Compound; Symmetry; System; Theory; Remark; Result
(2×2)-O_hcp/Ru(0001) at θ_O = 0.25; -; "C atom (bonded to 2 H, C and Ga; one of 3 alike) of intact adsorbed GaEt3, coverage 0.99 per nm²"; r2SCAN ΔSCF on r2SCAN+rVV10 geometries; "its lab check passed, but had no case like this; at best metastable, as a reacted form is lower"; core-level C 1s binding energy (from the Fermi level, calibrated to one measured line) 283.19 eV
gaseous Ru(CO)2(N2); -; name: dicarbonyl(dinitrogen)ruthenium; ωB97X-D3(BJ); -; "shortest Ru-C distance (center to ligand) 1.796 Å; longest Ru-C distance (center to ligand) 1.865 Å; Ru-N distance (center to ligand) 2.065 Å; C-Ru-C angle 86 degrees; smallest C-Ru-N angle 93 degrees; largest C-Ru-N angle 179 degrees"
the 180° domain wall on (10-10) in wurtzite Al0.500Ga0.500N; -; the zigzag inversion boundary IDB*, one random arrangement of 216 sites; HSE06 on r2SCAN+rVV10 geometries; not checked against measurements; "wall energy 291 mJ/m²; mean barrier for the wall to move one step, held flat 553 mJ/m²"
Al(CH3)2* + TiF4* ⟶ Al(CH3)2F* + TiF3* step at the Al-terminated γ-TiAl (110) slab; -; -; optB88-vdW//rev-vdW-DF2; this method puts whole depositions too far uphill; reaction energy (each species adsorbed separately) 0.29 eV
bare Si(100) p(2×2) surface with tilted dimers; -; "surface Si atom (bonded to 3 Si, and to Co of the adsorbate; 0.3 Å below the adsorbate-free surface's top heavy atom) beside intact adsorbed Co(CO)3(NO), coverage 0.85 per nm²"; r2SCAN+rVV10; -; "shortest bond length Si-Si 2.33 Å; longest bond length Si-Si 2.37 Å; bond length Si-Co (to the adsorbate) 2.42 Å"
tin-doped tetragonal HfO2 (P42/nmc) with 6.25% of cation sites taken by Sn and 3.12% of O sites empty without charge compensation; -; stress-free, one quasi-random Hf30Sn2O62 cell; HSE; "not checked against measurements; the tetragonal cell is distorted, and is tetragonal only on average; the cell is held, and may deform if free"; mean optical permittivity 4.57
amorphous InGaZnO_x (In/Ga/Zn molar ratio 4/1/1); -; "In atom (bonded to 6 O; 3.63 Å from the defect) at interstitial H (charge +1; as a hydroxyl; nearest metals In at 2.6 Å, In at 2.6 Å, In at 2.7 Å, In at 3.2 Å and In at 3.5 Å)"; r²SCAN; "not checked against measurements; a learned potential made the glass; the structure isn't a minimum in HSE06; without the cell's charged background, about 0.2 eV higher per unit of positive charge; with the core hole its sign may differ"; "initial-state In 1s binding-energy shift (relative to its element's mean in the defect-free film) 0.23 eV; initial-state In 1s binding-energy shift (relative to the same atom without the defect) 0.08 eV"
cyclic surface species [CH2CH2CH2CH2CH2] on the Al termination of Al3Ti(110); -; -; r2SCAN+rVV10//rev-vdW-DF2; the same calculation in rev-vdW-DF2 missed its lab check on binding energies; "harmonic free energy of adsorption at 10 Pa (200 °C) 0.77 eV; harmonic free energy of adsorption at 10 Pa (300 °C) 0.99 eV; harmonic free energy of adsorption at 10 Pa (400 °C) 1.21 eV"
gaseous SiMe(OMe)2; -; name: dimethoxo(methyl)silicon; ωB97M-V//ωB97X-D3(BJ); -; "change in the cation's energy on relaxing from the neutral's geometry -1.51 eV; change in the anion's energy on relaxing from the neutral's geometry -0.68 eV"
planar-constrained hexagonal h-Al0.75Sc0.25N with 8.33% of the cations replaced by Y; -; clamped to the wurtzite phase's (0001) plane at -2% biaxial strain, one quasi-random Al32Sc12Y4N48 cell; HSE06 on r2SCAN+rVV10 geometries; not checked against measurements; "highest filled level relative to the wurtzite film's (aligned at the anions) 1.26 eV; lowest empty level relative to the wurtzite film's (aligned at the anions) -0.69 eV"
amorphous gallium-zinc oxide (1:5 Ga:Zn); -; "Zn atom (bonded to 4 O; 3.92 Å from the defect) at an O vacancy (charge +2; the missing O was bonded to 4 Zn; nearest metals Zn at 2.1 Å, Zn at 2.3 Å, Zn at 2.3 Å, Zn at 2.4 Å and Zn at 2.9 Å)"; r²SCAN; "not checked against measurements; a learned potential made the glass; without the cell's charged background, about 0.2 eV higher per unit of positive charge; with the core hole its sign may differ"; "initial-state Zn 1s binding-energy shift (relative to its element's mean in the defect-free film) 0.05 eV; initial-state Zn 1s binding-energy shift (relative to the same atom without the defect) 0.04 eV"
second transition state in the aqueous cleavage of the Hf-O bond of Hf(OH)3-OY(OH)2(H2O) (a cluster model of doped or mixed HfO2) by F⁻; -; "3 further explicit waters, etchant at 1 mol/L, a path on which the metal first binds the new group; at this point: Hf-O breaks"; ωB97M-V/SMD//B3LYP-D4; -; "Hf-O Wiberg bond order (bond to the leaving group) 0.07; intrinsic atomic orbital charge on the central Hf 1.77 e; intrinsic atomic orbital charge on the leaving O -0.95 e"
amorphous InGaZnO_x (In/Ga/Zn molar ratio 5/1/6); -; "O atom (bonded to 2 In and 2 Zn; 2.40 Å from the defect) at an O vacancy holding two H (charge 0; as two H on metals; the missing O was bonded to 1 In, 1 Ga and 1 Zn; nearest metals Zn at 1.9 Å, Ga at 1.9 Å, In at 2.3 Å, Zn at 3.4 Å and Zn at 3.5 Å)"; LAK on r2SCAN geometries; "such values missed their lab check; a learned potential made the glass"; quadrupole coupling C_Q of ¹⁷O 3.68 MHz
gas-phase bond fission of SO2(OH) yielding SO(OH) + O; -; -; PBE0-D3(BJ)//ωB97X-D3(BJ); not checked against measurements; bond dissociation energy at 0 K 3.80 eV
the aqueous conversion of [In(C5H7NO4)(H2O)3]⁺ (distorted octahedral, singlet, ligand bound by 1 amine N and 2 carboxyl O) to [In(C5H7NO4)(H2O)4]⁺ (pentagonal bipyramidal, singlet, ligand bound by 1 amine N and 2 carboxyl O); -; "balanced by liquid water; ligand, in any protonation state: L-glutamate"; r2SCAN-D4/SMD//B3LYP-D4 with no outer waters; not checked against measurements; standard Gibbs energy change at 25 °C 20.4 kJ/mol
reaction cyclo[C(CHC)CCHCHCH]* → cyclo[C(CHC)CCCHCH]* + H* on Al-terminated RuAl(100); -; -; r2SCAN+rVV10//rev-vdW-DF2; not checked against measurements; reaction energy (each species adsorbed separately) 0.39 eV
gas-phase dissociative electron attachment e⁻ + HfCl3(OPh) → HfCl2(OPh) + Cl⁻; -; -; PBE0-D3(BJ)//ωB97X-D3(BJ); not checked against measurements; thermochemical threshold energy at 0 K 1.71 eV
one Ni atom filling a monovacancy 3.6 Å beneath the Cu(100) surface; -; -; rev-vdW-DF2; -; "height of Ni above the clean surface's top atoms -3.57 Å; displacement of Ni from the lattice site 0.01 Å; distance from Ni to the nearest Cu 2.53 Å; Bader charge of Ni -0.08 e; largest displacement of a host atom 0.02 Å"
the bcc Mo(110) / 21.4 O atoms per nm² / bcc Mo(110) junction; -; listed from the bottom up, close-packed rows parallel; GGA-PBEsol; "the same calculation in r2SCAN missed its lab check; an idealized interface; the parted faces rebuild; a lower structure may exist"; work of separation (at the weakest cut) 1.49 J/m²
non-polar orthorhombic (Pbcn) HfO2 with Y on 6.25% of the cation sites, Ti on 3.12% of the cation sites and compensating vacancies on 1.56% of the O sites; -; stress-free, one quasi-random Hf29Y2TiO63 cell; HSE06 on r2SCAN+rVV10 geometries; not checked against measurements; theoretical band gap (counting any defect levels) 5.03 eV
gas-phase dissociation SnCp(OH)⁺ → Sn(OH)⁺ + Cp; -; -; ωB97M-V//ωB97X-D3(BJ); not checked against measurements; dissociation energy at 0 K 1.32 eV
non-crystalline HfO2; -; reaction Hf-O + NH3 → Hf-NH2 + H-O of one molecule with one Hf-O bond, at one 2.04 Å bond picked as typical, with the attacked Hf bonded to 6 O, and the leaving O to 3 Hf at angles of 103° and 140° to the bond; rev-vdW-DF2 on r2SCAN+rVV10 geometries; "the same calculation in r2SCAN+rVV10 missed its lab check on reaction energies; a learned potential made the glass; other bonds change too; the search is unsure in glasses with a metal; the attacked bond doesn't fully break; counted from a lower form of the glass"; reaction energy (from the free gas and the empty glass, negative if favourable) 1.59 eV
the 180° domain wall on (11-20) in wurtzite GaN; -; the armchair inversion boundary, at -2% biaxial strain across the polar axis; r²SCAN; not checked against measurements; "wall energy 422.4 mJ/m²; barrier for the whole wall to move one step 369.2 mJ/m²; change in polarization across the wall 283.6 μC/cm²"
GaInO4Zn; R3m; Ag interstitial; DD-RSH-CAM + a hydrogenic model with r2SCAN's band mass; "a lower state may be missing; less sure for a partly filled d or f shell; the host's gap may be too wide; this method missed its lab check"; "transition level above valence band (+1/0) 4.44 eV; transition level below conduction band (+1/0) 0.03 eV"